DFT results

[harmonic free energies on r²SCAN+rVV10//rev-vdW-DF2] F-covered Pt(111) surface (atomic F adlayer), 1.29 nm² surface supercell (remark: rough, and ignores reactions): equilibrium coverage (200 °C, under 10 Pa of F2) = 14.8 per nm², equilibrium coverage (300 °C, under 10 Pa of F2) = 14.8 per nm², equilibrium coverage (400 °C, under 10 Pa of F2) = 14.8 per nm²